Ce2CdO2Se2 (P42/nmc), at 600 K by r²SCAN => lattice thermal conductivity (a) 2.7 W/(m K), lattice thermal conductivity (b) 2.7 W/(m K), lattice thermal conductivity (c) 0.90 W/(m K)
SrWN3 (C2/m), at 600 K by r²SCAN => lattice thermal conductivity 3.9 W/(m K), isotopically pure lattice thermal conductivity 4.0 W/(m K), lattice thermal conductivity in 100 nm grains 3.1 W/(m K), lattice thermal diffusivity 1.6 mm²/s, isochoric heat capacity 2.48 MJ/(m³ K), heat capacity weighted anharmonic linewidth percent of frequency 4.0
TlTbS2 (R-3m), at 300 K by r²SCAN+rVV10 => lattice thermal conductivity (a) 2.4 W/(m K), lattice thermal conductivity (b) 2.4 W/(m K), lattice thermal conductivity (c) 1.4 W/(m K)
AgAsO₂ (C2, no. 5), temperature: 300 K by r²SCAN => lattice thermal conductivity (a) 1.2 W/(m K), lattice thermal conductivity (b) 1.3 W/(m K), lattice thermal conductivity (c) 1.3 W/(m K)
rubidium scandium telluride (RbSc₅Te₈) (C2/m, no. 12), temperature: 300 K by r²SCAN+rVV10 => lattice thermal conductivity (a) 0.77 W/(m K), lattice thermal conductivity (b) 1.7 W/(m K), lattice thermal conductivity (c) 0.65 W/(m K)
strontium cobalt oxide (SrCo₄O₈) (C2/m, no. 12), temperature: 600 K by r²SCAN+U => lattice thermal conductivity (a) 15 W/(m K), lattice thermal conductivity (b) 17 W/(m K), lattice thermal conductivity (c) 5.4 W/(m K)
BaMnSiSe4 (P21/m), at 300 K by r²SCAN+rVV10 => lattice thermal conductivity (a) 0.72 W/(m K), lattice thermal conductivity (b) 1.1 W/(m K), lattice thermal conductivity (c) 0.69 W/(m K)
magnesium vanadium oxide (Mg₂V₃O₈) (C2/m, no. 12), temperature: 600 K by r²SCAN+U => lattice thermal conductivity 3.6 W/(m K), isotopically pure lattice thermal conductivity 3.6 W/(m K), lattice thermal conductivity in 100 nm grains 3.1 W/(m K), lattice thermal diffusivity 1.0 mm²/s, isochoric heat capacity 3.62 MJ/(m³ K), heat capacity weighted anharmonic linewidth percent of frequency 6.5
iron oxide (Fe₁₄O₁₅) (P-1, no. 2), temperature: 300 K by r²SCAN+U => lattice thermal conductivity (a) 5.6 W/(m K), lattice thermal conductivity (b) 5.9 W/(m K), lattice thermal conductivity (c) 5.7 W/(m K)
U2ZrS5 (Pnma), at 300 K by r²SCAN => lattice thermal conductivity 2.3 W/(m K), isotopically pure lattice thermal conductivity 2.3 W/(m K), lattice thermal conductivity in 100 nm grains 1.5 W/(m K), lattice thermal diffusivity 1.3 mm²/s, isochoric heat capacity 1.80 MJ/(m³ K), heat capacity weighted anharmonic linewidth percent of frequency 1.9
MoSeS (P-3m1), at 600 K by r²SCAN+rVV10 => lattice thermal conductivity (a) 32 W/(m K), lattice thermal conductivity (b) 32 W/(m K), lattice thermal conductivity (c) 0.86 W/(m K)
Cr2ZrS4 (C2/m), at 300 K by r²SCAN (remark: metallic, and in good metals electrons carry most of the heat; the lattice part leaves out scattering by electrons, so may be too high) => lattice thermal conductivity (a) 4.4 W/(m K), lattice thermal conductivity (b) 5.2 W/(m K), lattice thermal conductivity (c) 3.8 W/(m K)
Na2UO4 (Pbam), at 300 K by r²SCAN => lattice thermal conductivity 4.1 W/(m K), isotopically pure lattice thermal conductivity 4.1 W/(m K), lattice thermal conductivity in 100 nm grains 3.5 W/(m K), lattice thermal diffusivity 1.7 mm²/s, isochoric heat capacity 2.48 MJ/(m³ K), heat capacity weighted anharmonic linewidth percent of frequency 3.7
magnesium iron aluminum oxide (MgFeAlO₄) (P4₁22, no. 91), temperature: 600 K by r²SCAN+U => lattice thermal conductivity (a) 8.9 W/(m K), lattice thermal conductivity (b) 8.9 W/(m K), lattice thermal conductivity (c) 10 W/(m K)
calcium manganese arsenide (Ca₂MnAs₂) (Ibam, no. 72), temperature: 300 K by r²SCAN => lattice thermal conductivity 3.3 W/(m K), isotopically pure lattice thermal conductivity 3.3 W/(m K), lattice thermal conductivity in 100 nm grains 2.2 W/(m K), lattice thermal diffusivity 2.0 mm²/s, isochoric heat capacity 1.64 MJ/(m³ K), heat capacity weighted anharmonic linewidth percent of frequency 1.6
LaZrO₂N (Pnma, no. 62), temperature: 600 K by r²SCAN => lattice thermal conductivity (a) 1.9 W/(m K), lattice thermal conductivity (b) 2.5 W/(m K), lattice thermal conductivity (c) 2.1 W/(m K)
Ba3GaN3 (P63/m), at 300 K by r²SCAN => lattice thermal conductivity (a) 1.8 W/(m K), lattice thermal conductivity (b) 1.8 W/(m K), lattice thermal conductivity (c) 3.3 W/(m K)
Sr-Ca-Bi compound SrCa₂Bi₂ (P-3m1, no. 164), temperature: 300 K by r²SCAN+rVV10 => lattice thermal conductivity 2.6 W/(m K), isotopically pure lattice thermal conductivity 2.6 W/(m K), lattice thermal conductivity in 100 nm grains 1.6 W/(m K), lattice thermal diffusivity 2.4 mm²/s, isochoric heat capacity 1.07 MJ/(m³ K), heat capacity weighted anharmonic linewidth percent of frequency 1.7
zinc indium aluminum selenide (ZnInAlSe₄) (I-4, no. 82), temperature: 600 K by r²SCAN+rVV10 => lattice thermal conductivity 3.0 W/(m K), isotopically pure lattice thermal conductivity 3.1 W/(m K), lattice thermal conductivity in 100 nm grains 2.0 W/(m K), lattice thermal diffusivity 1.9 mm²/s, isochoric heat capacity 1.60 MJ/(m³ K), heat capacity weighted anharmonic linewidth percent of frequency 2.3
niobium sulfide (Nb₂₁S₈) (I4/m, no. 87), temperature: 600 K by r²SCAN (remark: metallic, and in good metals electrons carry most of the heat; the lattice part leaves out scattering by electrons, so may be too high) => lattice thermal conductivity 4.0 W/(m K), isotopically pure lattice thermal conductivity 4.0 W/(m K), lattice thermal conductivity in 100 nm grains 3.1 W/(m K), lattice thermal diffusivity 1.6 mm²/s, isochoric heat capacity 2.45 MJ/(m³ K), heat capacity weighted anharmonic linewidth percent of frequency 1.7
NaTmS2 (R-3m), at 600 K by r²SCAN => lattice thermal conductivity (a) 2.6 W/(m K), lattice thermal conductivity (b) 2.6 W/(m K), lattice thermal conductivity (c) 1.1 W/(m K)
CaMgGe₂O₆ (C2/c, no. 15), temperature: 300 K by r²SCAN => lattice thermal conductivity 4.0 W/(m K), isotopically pure lattice thermal conductivity 4.0 W/(m K), lattice thermal conductivity in 100 nm grains 3.2 W/(m K), lattice thermal diffusivity 1.6 mm²/s, isochoric heat capacity 2.49 MJ/(m³ K), heat capacity weighted anharmonic linewidth percent of frequency 2.2
iron cobaltite (Imma, no. 74), temperature: 600 K by r²SCAN+U => lattice thermal conductivity 13 W/(m K), isotopically pure lattice thermal conductivity 13 W/(m K), lattice thermal conductivity in 100 nm grains 7.6 W/(m K), lattice thermal diffusivity 3.6 mm²/s, isochoric heat capacity 3.77 MJ/(m³ K), heat capacity weighted anharmonic linewidth percent of frequency 2.1
cadmium zinc selenide (CdZn₂Se₃) (Cc, no. 9), temperature: 300 K by r²SCAN+rVV10 => lattice thermal conductivity (a) 6.2 W/(m K), lattice thermal conductivity (b) 5.5 W/(m K), lattice thermal conductivity (c) 6.0 W/(m K)
Sr₄MgSi₂N₆ (Fddd, no. 70), temperature: 300 K by r²SCAN => lattice thermal conductivity 3.9 W/(m K), isotopically pure lattice thermal conductivity 4.0 W/(m K), lattice thermal conductivity in 100 nm grains 3.3 W/(m K), lattice thermal diffusivity 1.9 mm²/s, isochoric heat capacity 2.02 MJ/(m³ K), heat capacity weighted anharmonic linewidth percent of frequency 1.8
magnesium manganese chromium selenide (MgMnCr₄Se₈) (F-43m, no. 216), temperature: 300 K by r²SCAN => lattice thermal conductivity 11 W/(m K), isotopically pure lattice thermal conductivity 11 W/(m K), lattice thermal conductivity in 100 nm grains 5.0 W/(m K), lattice thermal diffusivity 6.3 mm²/s, isochoric heat capacity 1.77 MJ/(m³ K), heat capacity weighted anharmonic linewidth percent of frequency 0.64
copper nickel tin oxide (Cu₂NiSnO₄) (P2/m, no. 10), temperature: 600 K by r²SCAN+U => lattice thermal conductivity (a) 6.2 W/(m K), lattice thermal conductivity (b) 7.3 W/(m K), lattice thermal conductivity (c) 13 W/(m K)
BaScSe₂F (P4/mmm, no. 123), temperature: 600 K by r²SCAN => lattice thermal conductivity 2.3 W/(m K), isotopically pure lattice thermal conductivity 2.3 W/(m K), lattice thermal conductivity in 100 nm grains 2.1 W/(m K), lattice thermal diffusivity 1.4 mm²/s, isochoric heat capacity 1.70 MJ/(m³ K), heat capacity weighted anharmonic linewidth percent of frequency 5.2
SrCa5Se6 (C2/m), at 600 K by r²SCAN+rVV10 => lattice thermal conductivity 4.4 W/(m K), isotopically pure lattice thermal conductivity 4.5 W/(m K), lattice thermal conductivity in 100 nm grains 3.1 W/(m K), lattice thermal diffusivity 2.9 mm²/s, isochoric heat capacity 1.54 MJ/(m³ K), heat capacity weighted anharmonic linewidth percent of frequency 2.2
CaBiO(PO₄) (P-1, no. 2), temperature: 600 K by r²SCAN => lattice thermal conductivity 1.6 W/(m K), isotopically pure lattice thermal conductivity 1.6 W/(m K), lattice thermal conductivity in 100 nm grains 1.4 W/(m K), lattice thermal diffusivity 0.60 mm²/s, isochoric heat capacity 2.65 MJ/(m³ K), heat capacity weighted anharmonic linewidth percent of frequency 6.6
CoSb2-type iridium dinitride, temperature: 300 K by r²SCAN => lattice thermal conductivity 130 W/(m K), isotopically pure lattice thermal conductivity 140 W/(m K), lattice thermal conductivity in 100 nm grains 39 W/(m K), lattice thermal diffusivity 50 mm²/s, isochoric heat capacity 2.72 MJ/(m³ K), heat capacity weighted anharmonic linewidth percent of frequency 0.21
Mg5Ni3O8 (R-3m), at 600 K by r²SCAN+U => lattice thermal conductivity (a) 11 W/(m K), lattice thermal conductivity (b) 11 W/(m K), lattice thermal conductivity (c) 10 W/(m K)